DFT results

* La2AgCu (space group Pmc21), (110) surface, 11.0 Å film: DFT (PBEsol) surface energy 1.13 J/m2
* (110) Rb2TeO2F4 surface (space group C2/m, #12), 5.2-Å-thick slab: SevenNet-l3i5 (machine-learned potential) surface energy 0.17 J/m2
* (010) NbTa4Ge3 surface (space group I4/mcm, #140), 10.1-Å-thick slab: HSE06 hybrid DFT (remark: doubtful: it includes the strain energy of another functional's geometry) surface energy 2.70 J/m2
* (10-11) Co3Fe2 surface (space group R-3m, #166), 8.5-Å-thick slab: DFT-LDA (remark: not the ground state; doubtful: it includes the strain energy of another functional's geometry) surface energy 3.55 J/m2
* (100) SnCo8 surface (space group I4/mmm, #139), 11.3-Å-thick slab: r2SCAN meta-GGA surface energy 2.37 J/m2
* (100) ZnCu2Au surface (space group I-4m2, #119), 7.5-Å-thick slab: optB88-vdW (remark: doubtful: it includes the strain energy of another functional's geometry) surface energy 1.36 J/m2
* bct Sn (space group I4/mmm), (101) surface, 12.8 Å film: DFT-LDA (remark: doubtful: it includes the strain energy of another functional's geometry) surface energy 0.52 J/m2; vs experiment: Sn (I41/amd): mean surface energy = 0.68 J/m² (at the melting point)
* (100) ordered Mg0.4Zn0.6S surface (space group Imm2, #44), 7.7-Å-thick slab: r2SCAN+D4 surface energy 0.68 J/m2
* (100) Al3In2P2As3 surface (space group C2, #5), 13.6-Å-thick slab: HSE06 hybrid DFT surface energy 1.05 J/m2
* (11-20) RuLiO3 surface (space group R3c, #161), 10.0-Å-thick slab: rev-vdW-DF2 (remark: doubtful: it includes the strain energy of another functional's geometry) surface energy 1.30 J/m2
* (001) Zn2Fe surface (space group Cmcm, #63), 6.3-Å-thick slab: SevenNet-l3i5 (machine-learned potential) surface energy 1.10 J/m2
* (100) Bi2Rh2Sr surface (space group P2_1/m, #11), 9.6-Å-thick slab: HSE06 hybrid DFT (remark: doubtful: it includes the strain energy of another functional's geometry) surface energy 0.65 J/m2
* NbCu2 (space group P6/mmm), (11-20) surface, 4.2 Å film: optB86b-vdW (remark: doubtful: it includes the strain energy of another functional's geometry) surface energy 2.23 J/m2
* (110) CuScY surface (space group I4mm, #107), 11.7-Å-thick slab: r2SCAN meta-GGA surface energy 1.12 J/m2
* (001) monoclinic ZnAs2 surface, 11.7-Å-thick slab: r2SCAN+rVV10+SOC (remark: doubtful: it includes the strain energy of another functional's geometry) surface energy 0.77 J/m2
* (11-20) SnRh2Mg4Ge surface (space group P-6m2, #187), 4.4-Å-thick slab: HSE06 hybrid DFT (remark: doubtful: it includes the strain energy of another functional's geometry) surface energy 1.10 J/m2
* K2TlBr3 (space group Immm), (100) surface, 9.3 Å film: SevenNet-0 (machine-learned potential) surface energy 0.16 J/m2
* (100) Pt3CaSi surface (space group I4mm, #107), 8.0-Å-thick slab: HSE06 hybrid DFT surface energy 1.44 J/m2
* (100) PtCuCaGe2 surface (space group I-4m2, #119), 8.4-Å-thick slab: HSE12+SOC (remark: doubtful: it includes the strain energy of another functional's geometry) surface energy 0.99 J/m2
* K2UF6 (space group P-62m), (10-10) surface, 5.7 Å film: SevenNet-0 (machine-learned potential) surface energy 0.32 J/m2
* (11-20) Al4InAs4Sb surface (space group R3m, #160), 6.2-Å-thick slab: r2SCAN+SOC (remark: doubtful: it includes the strain energy of another functional's geometry) surface energy 0.74 J/m2
* (101) Al2ZnSe4 surface (space group I-42m, #121), 14.6-Å-thick slab: vdW-DF2 (remark: doubtful: it includes the strain energy of another functional's geometry) surface energy 0.57 J/m2
* (110) AlIrRuTi surface (space group F-43m, #216), 12.8-Å-thick slab: DFT-LDA (remark: doubtful: it includes the strain energy of another functional's geometry) surface energy 2.94 J/m2
* (100) In2Ni9La surface (space group P4/mbm, #127), 4.1-Å-thick slab: AM05 (remark: doubtful: it includes the strain energy of another functional's geometry) surface energy 2.16 J/m2
* (11-20) RuNbGe surface (space group P-6m2, #187), 6.4-Å-thick slab: r2SCAN meta-GGA surface energy 2.33 J/m2
* (100) Al4CuNiRu2 surface (space group I4mm, #107), 4.0-Å-thick slab: SevenNet-0 (machine-learned potential) surface energy 1.61 J/m2
* LaSeO3F (space group P21/m), (010) surface, 11.1 Å film: HSE06 hybrid DFT (remark: doubtful: the cells may differ in a second way, such as a distortion that only some of them made, so their differences needn't come from the stated change) surface energy 0.37 J/m2
* (110) CuPt2Mo surface (space group P4/mmm, #123), 3.9-Å-thick slab: r2SCAN meta-GGA surface energy 2.34 J/m2
* Sc3Hf4Zr4 (space group Immm), (001) surface, 17.4 Å film: r2SCAN meta-GGA surface energy 2.01 J/m2
* (001) Zn2Zr3O surface (space group P4_132, #213), 5.4-Å-thick slab: optPBE-vdW (remark: doubtful: it includes the strain energy of another functional's geometry) surface energy 1.77 J/m2
* (11-20) ordered InP0.8As0.2 surface (space group R-3m, #166), 7.7-Å-thick slab: HISS (remark: doubtful: it includes the strain energy of another functional's geometry) surface energy 0.61 J/m2
* (110) ordered Mg0.5Zn0.5Sc surface (space group Fm-3m, #225), 9.7-Å-thick slab: r2SCAN meta-GGA surface energy 1.19 J/m2